Simulation summary

Formula  Symmetry  Case  Functional  Remark  Result
bare α-Al2O3(0001)  -  band of the rock of CH3 bonded to Si (the highest in wavenumber of 4 such; 3 modes per cell) at the reacting site after the step SiMe3Cl → SiMe3* + Cl*, 1.4 nm² cell  PBEsol  such values missed their lab check in r2SCAN+rVV10; other bonds also changed, which the equation doesn't show; the product may have lower forms  intensity-weighted mean harmonic frequency 830 cm⁻¹
atomic N adsorbed on hydroxylated monoclinic ZrO2(-111), with 2.3 terminal OH, 2.3 bridging OH and 2.3 H2O per nm²  -  coverage 0.75 per nm², reacted: NOH2 (with H2O from the surface, on Zr)  r2SCAN+rVV10  not checked against measurements; other products may be lower  reactive adsorption energy from the gas (negative if exothermic) -1.92 eV
amorphous Ga-Zn oxide (Ga:Zn = 1:1)  -  O atom (bonded to 2 Ga and 1 Zn; 3.86 Å from the defect) at an O vacancy holding one H (charge -1; as H on metal; the missing O was bonded to 2 Ga and 1 Zn; nearest metals Zn at 1.7 Å, Ga at 1.9 Å, Zn at 2.5 Å, Zn at 3.0 Å and Ga at 3.1 Å)  r2SCAN  such values missed their lab check; a learned potential made the glass; metals trap two of the electrons; includes a lasting rearrangement of the glass  ¹⁷O C_Q 6.07 MHz; asymmetry ηQ of the quadrupole coupling tensor 0.59
single Mn adatom at an A step (with a square microfacet) of Ni(111)  -  -  transition-state theory on RPBE  the same calculation in r2SCAN+rVV10 missed its lab check on barriers; the prefactor is assumed, and may be tenfold off  step-edge exchange rate per path for adatom descent at 25 °C 2800 s⁻¹; step-edge exchange rate per path for adatom descent at 100 °C 170000 s⁻¹; step-edge exchange rate per path for adatom descent at 250 °C 1.7e+07 s⁻¹; step-edge exchange rate per path for adatom descent at 400 °C 2.2e+08 s⁻¹
HCOOH* → COOH* + H* on Ru(10-15) with 1.2 2,3-dimethylbutadiene molecules per nm² preadsorbed  -  1.69 nm² cell, dmbd: 2,3-dimethylbutadiene  optB88-vdW//rev-vdW-DF2  the same calculation in rev-vdW-DF2 missed its lab check on clean surfaces' barriers; the clean surface was searched harder than the layer; the clean surface's cell may differ in width; the clean surface's value is doubtful  ΔETS relative to the clean surface (gas-phase reference for both) 0.22 eV
Al ad-cluster of 3 atoms on Si(111) with full H termination, one H to each top Si atom  -  lowest form found, unreacted with the surface  PBEsol  the same calculation in r2SCAN+rVV10 missed its lab check; the intact adatom is only metastable; rests on an intact structure that is metastable against reacting with the surface; the flat form may be barely stable, or a saddle; the flat form isn't level  energy gain per atom on clustering of isolated adatoms (positive if clustering is favourable) 0.52 eV; energy to remove one atom from the cluster as an isolated adatom 0.84 eV
non-crystalline In-Zn oxide of metal composition In:Zn = 2:1  -  O atom (bonded to 2 In and 1 Zn; to 4 In without the defect; 3.01 Å from the defect) at interstitial H (charge -1; as H on metal; nearest metals In at 1.8 Å, In at 1.9 Å, In at 3.0 Å, In at 3.4 Å and Zn at 3.7 Å)  r2SCAN  such values missed their lab check; a learned potential made the glass; usually not the lowest form at this charge; includes a lasting rearrangement of the glass  ¹⁷O C_Q 3.49 MHz; asymmetry ηQ of the quadrupole coupling tensor 0.53
bare (110) face of rutile TiO2  -  reaction ZnEt2 → ZnEt* + Et* (dissociative adsorption), 1.15 nm² cell  HSE06-D3(BJ)//r2SCAN+rVV10  not checked against measurements; sensitive to the slab's thickness  adsorption energy before reaction (negative if bound) -1.12 eV; E(product) − E(separated reactants) -1.65 eV
initially bare cubic TaN(100), then modified (added O: 7.8 per nm²)  -  recoil ejection of O from the surface, kick along the outward normal to the O atom, which has 2 O-Ta bonds to the surface and is outermost, 0.77 nm² cell at 0 K  r2SCAN molecular dynamics  not checked against measurements; r2SCAN probably overstates the slab's magnetism  estimated asymptotic outward kinetic energy of O for an initial recoil energy of 11.1 eV 0.69 eV; estimated asymptotic outward kinetic energy of O for an initial recoil energy of 13.55 eV 3.60 eV
bare Rh(111) surface  -  ordered monolayer of the alkyne C12H5F17 (R-C≡CH → RCC* + ½ H2, R = 1H,1H,2H,2H-perfluorodecyl), 2.3 molecules per nm², 1 per cell  r2SCAN+rVV10 on rev-vdW-DF2 geometries  this kind of calculation missed its lab check; such changes were mostly too negative  change in work function after coating (Δφ) -0.01 eV
HfO2  Pca21  Ti on Hf's site next to interstitial H, charge -3, spin 1, about C1 symmetry, nucleus: H with 2 Hf at 1.96 to 1.97 Å and 2 O at 2.15 to 2.17 Å, part of the defect, 2.62 Å from the atom with the most spin  r2SCAN on HSE06 geometries  the electron may be partly the host's own  A_iso(¹H) -1.20 MHz; ¹H anisotropic hyperfine constant b (A∥ = a + 2b) 4.12 MHz; spin-up minus spin-down electron count in the atom's Voronoi cell 0.021 electrons
gaseous MnEt(CO)5  -  name: pentacarbonyl(ethyl)manganese  ωB97M-V without VV10//ωB97X-D3(BJ)  -  electric dipole moment 0.15 D
zinc-blende gallium monoarsenide  F-43m  substitutional Si on the As site complexed with substitutional Te on the As site (Si_{As}–Te_{As}), charge 0, atom: Te with 4 Ga at 2.66 to 2.71 Å, part of the defect  r2SCAN  -  Te Bader charge q (ground state) -0.49 e
gaseous ZnEt(OSiH3)  -  name: ethyl(siloxo)zinc  binary-encounter-Bethe (BEB) theory on G0W0 levels//ωB97X-D3(BJ)  this method missed its lab check  maximum total ionisation cross section by electron impact 14.4 Å²
gaseous MgCp(vinyl)  -  name: (cyclopentadienyl)(vinyl)magnesium  binary-encounter-Bethe (BEB) theory on Hartree-Fock orbitals with an ωB97M-V threshold  not checked against measurements  peak position of the electron-impact ionization cross section 69 eV
wurtzite GaN  P63mc  Ca on Ga's site next to P on N's site, charge 0, spin 1/2, about C3v symmetry, nucleus: Ga with 4 N at 1.96 to 1.97 Å, 3.06 Å from the atom with the most spin  HSE06  the isotropic part lacks core polarization  ⁶⁹Ga isotropic hyperfine coupling -11.0 MHz; anisotropic part (A∥ − a_iso)/2 of the ⁶⁹Ga hyperfine interaction 0.30 MHz
HfO2 with an interfacial layer of SiO2 on Si0.75Ge0.25(001) strained to match silicon  -  O atom (bonded to 2 Si at 1.66 Å with an angle of 165°; 3.2 Å from the defect's centre; 2.8 Å into the amorphous SiO2 from the SiO2/HfO2 interface nearest the channel's lower face) at a Si dangling bond (backed by two Ge and one Si) with added F (charge 0; at the Si0.75Ge0.25/SiO2 interface at the channel's lower face) in a stack  PBEsol ΔSCF on HSE06 geometries  atoms' shifts narrowly missed their lab check; one small model of the interface; the alloy is an ordered stand-in  O 1s binding energy shift with respect to the same atom without the defect -0.05 eV; O 1s core-level shift in the initial-state approximation, with respect to the same atom in the absence of the defect -0.15 eV; O 1s ΔBE, final-state part (with defect minus without, same atom) 0.10 eV
non-crystalline In-Zn oxide of metal composition In:Zn = 1:3  -  Zn atom (neighbours O at 1.95, 2.00, 2.14 and 2.19 Å; H at 1.65 Å; nearest metal Zn at 2.79 Å; 1.65 Å from the defect) at interstitial H (charge -1; as H on metal; nearest metals Zn at 1.7 Å, Zn at 1.8 Å, Zn at 2.4 Å, Zn at 3.0 Å and Zn at 3.3 Å)  r2SCAN ΔSCF  not checked against measurements; a learned potential made the glass; it may ionize in a larger cell; usually not the lowest form at this charge; without the cell's charged background, about 0.2 eV higher per unit of positive charge  Zn 2p BE shift vs. mean Zn BE of the defect-free film -0.73 eV
Bi_Ti in a-TiSi  -  mean over sites  RPBE on r2SCAN geometries  not checked against measurements; a learned potential made the glass; some hops end in hardly any well; only 2 sites gave a value; sites were chosen for an easy hop of the host's atom  vacancy exchange barrier with a neighboring Ti vacancy 0.27 eV
non-crystalline Ga-Zn oxide of metal composition Ga:Zn = 5:1  -  H atom (neighbours Ga at 1.54 Å (which has 3 O); nearest O at 2.56 and 2.71 Å) at interstitial H (charge -1; as H on metal; nearest metals Ga at 1.5 Å, Ga at 2.7 Å, Ga at 2.8 Å, Ga at 3.2 Å and Zn at 3.4 Å)  LAK on r2SCAN geometries  such values missed their lab check, which had only other elements; a learned potential made the glass; usually not the lowest form at this charge  C_Q(²H) 0.082 MHz; asymmetry ηQ of the quadrupole coupling tensor 0.03
H_i defect in amorphous In-Ga-Sn-Zn oxide (In:Ga:Sn:Zn = 2:1:1:2)  -  145-atom sample no. 1  HSE06  a learned potential made the glass; the activation energy is too high, to judge by measurements on In-Ga-Zn oxides  long-range diffusion barrier relative to the most stable site, q = +1 1.50 eV
β-Si3N4(0001) with surface densities of 6.0 NH2/nm² and 6.0 NH/nm²  -  etch step (*N)2(*NH)SiF + HCl(g) → (*N)(*NH)SiClF + *NH (HCl breaking the Si-N back bond (to *N)), 1.50 nm² cell  r2SCAN+rVV10  -  ZPE(product) − ZPE(separated reactants) 0.14 eV
o-Hf0.5Zr0.5O2(100)/a-SiO2 heterostructure  -  Si atom (bonded to 3 O at 1.61 to 1.62 Å and 1 Si at 2.33 Å; 1.2 Å from the defect's centre; 5.7 Å into the amorphous SiO2 from the interface) at an O vacancy (charge 0; 5.8 Å into the amorphous SiO2 from the interface) in a stack  PBEsol ΔSCF on HSE06 geometries  atoms' shifts narrowly missed their lab check; one small model of the interface; the alloy is an ordered stand-in; the frozen core made Si's shifts 12% too large in test molecules  Si 2p binding energy shift with respect to the same atom without the defect -0.62 eV; Si 2p core-level shift in the initial-state approximation, with respect to the same atom in the absence of the defect -0.22 eV; Si 2p ΔBE, final-state part (with defect minus without, same atom) -0.40 eV
α-quartz SiO2  P3221  S on O's site next to Zr on Si's site, charge -1, spin 1/2, about C1 symmetry, nucleus: Si with 3 O at 1.63 Å and 1 S at 2.02 Å, 3.37 Å from the atom with the most spin  PBEsol on HSE06 geometries  the isotropic part lacks core polarization  ²⁹Si Fermi contact term 2.61 MHz; anisotropic ²⁹Si hyperfine constant b (A∥ = a + 2b) -2.67 MHz
interstitial Cu near the a-SiO2/a-InGaZnO4 interface  -  0.2 Å into the amorphous InGaZnO4 from interface 2, bonded to 4 O at charge +3, bonded to 2 O at charge +1, Fermi level at the VBM of amorphous InGaZnO4, against fcc Cu  HSE06  one site in one model; a hybrid's energy for a metal is a doubtful reference; not checked against measurements  E_f (q = +1) -1.90 eV
SiHF3(a) → SiF3(a) + H(a) on the Ir(100) facet  -  -  optB88-vdW//rev-vdW-DF2  the same calculation in rev-vdW-DF2 missed its lab check; it probably has a faster way to split; no saddle was found on the path; a reactant or product has no intact minimum  apparent barrier along the proposed path, referenced to the gas-phase reactant -0.27 eV
nickel trialuminide  Pnma  cementite-type structure, axes c < a < b, in shear on (110) along [001], other stresses relaxed  PBEsol  -  τ_true(γ = 1.4%) 1.13 GPa; τ_true(γ = 3.5%) 2.77 GPa; τ_true(γ = 7%) 5.21 GPa; τ_true(γ = 10.5%) 7.04 GPa; τ_true(γ = 12.2%) 7.77 GPa; τ_true(γ = 14%) 8.28 GPa
wurtzite aluminium nitride  -  substitutional Be on the Al site (Be_{Al}), charge -1, atom: N with 1 Be at 1.83 Å and 3 Al at 1.86 Å, 1.8 Å from the defect  PBEsol ΔSCF on r2SCAN geometries  such values missed their lab check  ΔEB(N 1s) relative to the perfect crystal -0.95 eV
Cl on O's site in amorphous In-Ga-Zn oxide (In:Ga:Zn = 4:2:3)  -  Fermi level at the conduction band minimum, against ½Cl2 and ½O2  HSE06 (relaxed in HSE06)  a learned potential made the glass; not checked against measurements; some of its traps are shallow in r2SCAN, and may ionise in a larger cell  σ of the defect formation energy E^f over all sampled sites for q = -1 0.78 eV
rutile SnO2  P42/mnm  vacancy of Sn, net spin 0 μB at charge 0 and 1 μB at charge -1, in a metastable form at charge 0  HSE06  the same atoms are lower as another defect; one vibration describes it poorly; from an extrapolated curve; such barriers missed their lab check, and real ones can be far lower  classical thermal barrier for hole capture from the 1D configuration-coordinate model, starting charge state -1 0.07 eV
clean (110) surface of RuAl  -  surface Ru atom (bonded to H, 6 Al and 4 Ru, and to C and Pt of the adsorbate; 0.3 Å above the adsorbate-free surface's top heavy atom) beside intact adsorbed Pt(MeCp)Me3, coverage 1.00 per nm²  PBEsol ΔSCF on r2SCAN+rVV10 geometries  its lab check passed, but had no case like this; partly dissociated, with a bond stretched by over 18%; at best metastable, as a reacted form is lower  ΔBE(Ru 3d5/2) vs. the substrate peak 0.34 eV
amorphous In-Ga-Zn-O (In:Ga:Zn = 1:2:1)  -  O atom (bonded to 1 In and 2 Ga at 1.92 to 2.07 Å), defect-free, quenched sample 8  HSE06 on r2SCAN geometries  such values missed their lab check; a learned potential made the glass  ¹⁷O C_Q 5.53 MHz